DFT results

With PBEsol, we obtain for trigonal BaLuO6Br (space group P312) an elastic tensor component C33 of 90.31 GPa, an elastic tensor component C44 of 30.72 GPa, an isotropic Poisson ratio (VRH) of 0.325, a longitudinal wave speed cL in a polycrystal of 4.667 km/s, a S-wave velocity of the polycrystalline material of 2.378 km/s and a ΘD (elastic) of 318.5 K. Calculations on orthorhombic SrAgCuSi2 (space group F222) with MACE-MPA-0 (machine-learned potential) yield a highest Γ-point phonon frequency of the simulation cell of 374.6 cm^-1. Calculations on orthorhombic Cs4KClI4 (space group Immm) with SCAN+rVV10 (remark: doubtful: it includes the strain energy of another functional's geometry) yield an energy of mixing ΔE_mix (reference states: Cs5ClI4 and K5ClI4, both in space group Immm) of 9.077 meV atom⁻¹. With r2SCAN, we obtain for monoclinic ordered Ca2Se0.5S2.5 (space group Cm) (remark: without LO-TO splitting) an ω_max(Γ) of 412 cm^-1. Calculations on monoclinic CdMg2Te3 (space group Cc) with PBEsol yield a mean high-frequency relative permittivity of 6.430 and a direction-averaged n(0) of 2.536. Calculations on orthorhombic K2Au2SeS (space group Pmc21) with r2SCAN yield a me* of 0.47 m₀. With mBJ, we obtain for tetragonal Cd4HgSeTe4 (space group I-4) a me* of 0.12 m₀. Calculations on monoclinic Cr2Ta2C3 (space group C2/m) with optB86b-vdW (remark: doubtful: it includes the strain energy of another functional's geometry) yield a ΔHf of -0.46 eV atom⁻¹. Calculations on KLaO2 (space group P63/mmc) with PBEsol yield an elastic tensor component C33 of 100.7 GPa, an elastic tensor component C44 of 16.91 GPa, an isotropic Poisson ratio (VRH) of 0.297, a longitudinal wave speed cL in a polycrystal of 4.877 km/s, a S-wave velocity of the polycrystalline material of 2.621 km/s and a ΘD (elastic) of 330.9 K. With HISS, we obtain for orthorhombic Ga3AlN2P2 (space group Cmm2) a computed band gap Eg of 0.81 eV. With PBEsol, we obtain for Ag3Zn2Al (space group Cmmm) a ΔHf of -0.08 eV atom⁻¹. Calculations on hexagonal Au2Pd3In (space group P-6m2) with r²SCAN+SOC yield a computed band gap Eg of 0.00 eV. With r2SCAN, we obtain for Pb2SSe (space group C2/m) a minimum optical phonon frequency ω_min at the Γ point (imaginary modes negative) of 19.73 cm^-1. Calculations on Ti4Ga3 (space group P6/mmm) with SCAN yield an average volume per atom of 15.4 Å³ per atom. Calculations on trigonal Sr2CN2F2 (space group P-3m1) with LDA (remark: doubtful: it includes the strain energy of another functional's geometry) yield a ΔHf of -2.35 eV atom⁻¹. Calculations on InAl3N3As (space group R3m) (+0.75% biaxial strain in the (0001) plane) with r2SCAN yield a lattice parameter a of 3.410 Å, a unit-cell parameter c of 34.42 Å, a calculated density of 4.495 g/cm3, a mean NN distance of 2.003 Å, a shortest bond length from Al to its first coordination sphere of 1.849 Å and a longest Al bond length in the first coordination shell of 2.038 Å. With HSE06, we obtain for AgMn2InTe4 (space group I-42m) (-0.75% biaxial strain in the (001) plane) a magnetic moment of 0.00 μ_B/atom. With PET-OMat-S (machine-learned potential), we obtain for orthorhombic TaNbRu3 (space group Cmcm) a ΔHf of -0.16 eV atom⁻¹. Calculations on GeH3Cl (space group Cmc21) with r²SCAN+D3(BJ) yield a minimum optical phonon frequency ω_min at the Γ point (imaginary modes negative) of 49.65 cm^-1. With Stillinger-Weber (force field), we obtain for rhombohedral ordered Cd0.2Zn0.8Te (space group R3m) (remark: without LO-TO splitting) an ω_max(Γ) of 275 cm^-1. Calculations on CH2N4 (space group P1) (at 4 GPa) with rVV10 yield a longest N bond length in the first coordination shell of 1.365 Å and a ΔV/V0 of -14.58 %. Calculations on NiAs-type titanium monosulphide (-0.8% biaxial strain in the (10-10) plane) with HISS (remark: without LO-TO splitting) yield an ω_max(Γ) of 363 cm^-1. Calculations on tetragonal Sr4SnS5 (space group I4/mmm) with r2SCAN (remark: without LO-TO splitting) yield an ω_max(Γ) of 268 cm^-1. Calculations on tetragonal MnNi5P (space group P4/mmm) with PBEsol yield a ΔHf of -0.31 eV atom⁻¹.